Calculated properties

According to r2SCAN, Si on Zr's site paired with one Zr vacancy in ZrSi in Cmcm (remark: not checked against measurements; a lower path may exist) has a migration volume along a of 2.6 Å^3, a Vineyard attempt frequency along a of 18 THz and a magnitude of the imaginary frequency at the saddle point for migration along a of 3.2 THz.

According to r2SCAN, Al_Li-V_Li pair in LiAl in Fd-3m, cubic (remark: not checked against measurements) has an activation volume for migration of 4.0 Å^3, a Vineyard attempt frequency of 4.6 THz and an absolute value of the saddle-point imaginary phonon frequency of 2.9 THz.

According to r2SCAN, the point defect Va<sub>Ni</sub> in NiSi in Pnma, orthorhombic (remark: not checked against measurements; a lower path may exist) has a migration volume along c of 3.4 Å^3, a Vineyard attempt frequency along c of 230 THz and an unstable-mode frequency (magnitude) at the saddle point for diffusion along [001] of 4.7 THz.

At the r2SCAN level, the point defect Si<sub>i</sub> in TiSi in Pnma, orthorhombic (remark: not checked against measurements) shows a migration volume along c of 5.2 Å^3, a Vineyard attempt frequency along c of 15 THz and an unstable-mode frequency (magnitude) at the saddle point for diffusion along [001] of 3.9 THz.